{"compound": "intermetallic TiPtNiZn", "space_group": "I-4m2", "system": "-1.5% axial strain in the [100] direction", "method": "DFT-HSE06", "remark": "without LO-TO splitting", "highest zone-center phonon frequency [cm⁻¹]": 280}
{"compound": "magnesium beryllium zinc telluride MgBeZn₂Te₄", "space_group": "R3m", "method": "DFT-r2SCAN", "remark": "without LO-TO splitting", "highest zone-center phonon frequency [cm⁻¹]": 466}
{"compound": "Cd₄Zn₄S₇Se", "space_group": "P3m1", "method": "Stillinger-Weber (force field)", "remark": "without LO-TO splitting", "highest zone-center phonon frequency [cm⁻¹]": 448}
{"compound": "MgAu2SiSe4", "space_group": "Pmn21", "method": "PET-MAD-S 1.6 (machine-learned potential)", "remark": "without LO-TO splitting", "highest zone-center phonon frequency [cm⁻¹]": 414}
{"compound": "intermetallic Ti₄WCo₃", "space_group": "P4/mmm", "method": "HSEsol", "remark": "without LO-TO splitting", "highest zone-center phonon frequency [cm⁻¹]": 336}
{"compound": "Ge₅SSe₃Te", "space_group": "R3m", "system": "external pressure of 6 GPa", "method": "DFT-r2SCAN", "remark": "without LO-TO splitting", "highest zone-center phonon frequency [cm⁻¹]": 258}
{"compound": "VRhZn", "space_group": "P4/nmm", "system": "-1% biaxial strain in the (001) plane", "method": "DFT-r2SCAN", "remark": "without LO-TO splitting", "highest zone-center phonon frequency [cm⁻¹]": 346}
{"compound": "CdPbSSe", "space_group": "R3m", "method": "DFT-PBEsol", "remark": "without LO-TO splitting", "highest zone-center phonon frequency [cm⁻¹]": 227}